Computed values

r2SCAN on r2SCAN+rVV10 geometries gives Ta(Hf) substitutional point defect at the 180° domain wall with (100) wall plane in FE orthorhombic Pca2_1 HfO₂ (defect of charge +1 at (0, 0, 0) in paraelectric parent coordinates, one per 51 Å² of wall, tetragonal pattern unreversed, polar layers unshifted) (remark: not checked against measurements; uncorrected for its images' field, which can attract the wall) a defect energy offset between the two domains, magnitude of 0.004 eV. B2GP-PLYP-D3(BJ)//ωB97X-D3(BJ) gives gaseous VO(OMe) (name: methoxooxovanadium) (remark: not checked against measurements) an adiabatic ionisation potential (AIP) of 7.35 eV, a vertical EA of 1.02 eV, an adiabatic electron affinity of 1.19 eV and a negative-ion vertical detachment energy of 1.26 eV. optB88-vdW//rev-vdW-DF2 gives the reaction Mo((CH3)3CN)(NH3)* → Mo((CH3)3CNH)(NH2)* on Mo/N-terminated β-Mo2N(001) (remark: the same calculation in rev-vdW-DF2 missed its lab check) an activation energy from the adsorbed reactant of 1.32 eV. ωB97M-V//ωB97X-D3(BJ) predicts that the gas-phase dissociation SnMe3(OMe)⁻ → SnMe2(OMe)⁻ + CH3 (remark: not checked against measurements; the ion is at best metastable) has an energy of dissociation at 0 K of 0.64 eV. r2SCAN predicts that Cl substituting for Si at the coincidence interface of tetragonal WSi2(110) with Ti-terminated TiN(111) (one solute atom per 0.71 nm², matched at 4:9 surface cells, rotated by 0.2°, TiN strained by 1.2% and 0.4%) (remark: not checked against measurements; an idealized interface, with no sites tried inside the TiN; the conductor would break within itself first) has a free-surface segregation energy from a substitutional site in bulk WSi₂ (negative if bound), solute on the WSi₂ fracture surface of -5.55 eV. PBE0-D3(BJ) gives the gas-phase reaction GaCl3(AsH3) → GaCl3 + AsH3 a r(Ga-As), leaving ligand, reactant geometry of 2.589 Å, a total Wiberg-Mayer bond index to the leaving ligand of 0.52, a relaxed force constant of the bond that breaks of 54 N/m, a Bader charge of the leaving ligand in the reactant of 0.21 e and an electronic dissociation energy to unrelaxed fragments of 95 kJ mol⁻¹. rev-vdW-DF2 gives the dissociation of adsorbed Ti(NH₂)Br₂ into adsorbed Ti(NH₂)Br and Br on the N/Ti-terminated TiN(100) surface (remark: this method puts whole depositions too far uphill) a ΔE of reaction with adsorbates at infinite separation of 0.64 eV. PBEsol ΔSCF on r2SCAN+rVV10 geometries gives an As atom (in AsH; bonded to H, and to 2 Ni and 2 Al of the surface) of reacted AsH3 (split into AsH (on Al and Ni) and 2 × H (on Ni)) on clean (110) surface of NiAl (adsorbed at a surface density of 1.08 × 10¹⁴ per cm²) (remark: not checked against measurements; other products may be lower) a ΔE_B(As 3d5/2) relative to As bound to 3 H in AsH₃(g), with the adsorbate-free work function φ added to the Fermi-referenced E_B of -3.02 eV. B2GP-PLYP-D3(BJ)//ωB97X-D3(BJ) predicts that dissociative electron attachment to gas-phase IBr producing I⁻ and Br (remark: not checked against measurements) has a 0 K thermochemical threshold energy of -1.27 eV. a collision-limit estimate on CCSD(T)//PBE0-D3(BJ) gives the gas-phase reaction SiCl3(dmp) → SiCl3 + dmp (dmp: 3-dimethylaminopropyl) (remark: not checked against measurements) a common logarithm of an upper bound on the high-pressure-limit rate constant in s⁻¹ at 200 °C of -21.8, a common logarithm of an upper bound on the high-pressure-limit rate constant in s⁻¹ at 300 °C of -14.3 and a common logarithm of an upper bound on the high-pressure-limit rate constant in s⁻¹ at 400 °C of -9.0. CCSD(T)//ωB97X-D3(BJ) gives the gas-phase dissociation SiMe3(NCO) → SiMe2(NCO) + CH3 (remark: not checked against measurements) a BDE at 0 K of 3.99 eV. r2SCAN+rVV10 gives the reaction Si-N + NH3 → Si-NH2 + H-N of one molecule with one Si-N bond in a-Si₄O₅N₂ (at one 1.71 Å bond picked as typical, with the attacked Si bonded to 1 O and 3 N, and the leaving N to 3 Si at angles of 113° and 119° to the bond, at the transition state) (remark: a learned potential made the glass; the attacked bond doesn't fully break) an imag. freq. (rest of host fixed) of 1117 cm^-1, a Si(attacked)–N(leaving) distance of 1.90 Å, a Si–N distance (attacked atom to the molecule's N) of 1.86 Å, a distance between the N of the molecule and the transferred H of 1.46 Å and a d(N_leaving–H_transferred) of 1.20 Å. optB88-vdW//rev-vdW-DF2 gives the SiF₃I* → SiF₂I* + F* step on the Si-terminated IrSi(011) slab (axes b < a < c) (remark: not checked against measurements) a ΔE of reaction with adsorbates at infinite separation of -1.50 eV. r2SCAN predicts that glide on (111) with slip vector 1/6[112̄] in gallium(III) antimonide (space group F4̄3m) (glide set, 2% biaxial tensile strain in the slip plane) (remark: not checked against measurements) has a γ_us (normal relaxation only) of 1028 mJ/m², a normalized displacement at the GSFE curve maximum, with atoms relaxed only normal to the fault plane of 0.5, an ideal shear strength (atoms relaxed only normal to the slip plane) of 13.32 GPa and a γ-surface energy at the full slip vector, atoms relaxed only perpendicular to the slip plane of 62.0 mJ/m². r2SCAN with half a core hole gives the O atom (of those within 4 Å) whose 1s level changes most at an O vacancy (charge 0) in amorphous InGaZnO₄ (remark: such values missed their lab check; a learned potential made the glass; some sites may ionize in a larger cell; some sites include a lasting rearrangement of the glass) an O K-edge absorption onset averaged over the 6 sites bonded to 2 In and 1 Ga (0.25 Mb threshold, 1 eV broadening, calibrated to the measured ZnO peak) of 531.39 eV, a mean O K-edge absorption onset over the 8 sites bonded to 2 In, 1 Ga and 1 Zn (cross-section threshold 0.25 Mb, 1 eV broadening, calibrated to the measured ZnO peak) of 531.56 eV, an O K-edge absorption onset averaged over the 3 sites bonded to 2 In and 2 Zn (0.25 Mb threshold, 1 eV broadening, calibrated to the measured ZnO peak) of 531.32 eV, an O K-edge absorption onset averaged over the 3 sites bonded to 3 In and 1 Ga (0.25 Mb threshold, 1 eV broadening, calibrated to the measured ZnO peak) of 531.25 eV, an O K-edge absorption onset averaged over the 4 sites bonded to 1 In and 2 Ga (0.25 Mb threshold, 1 eV broadening, calibrated to the measured ZnO peak) of 531.45 eV and a mean O K-edge absorption onset over the 7 sites bonded to 1 In, 1 Ga and 1 Zn (cross-section threshold 0.25 Mb, 1 eV broadening, calibrated to the measured ZnO peak) of 531.51 eV. RPBE predicts that a Pt monomer on Mo(110) (remark: the same calculation in r2SCAN+rVV10 missed its lab check on metal adatoms) has an adatom adsorption energy E_ads (gas-phase atom as zero, negative if bound) of -5.699 eV.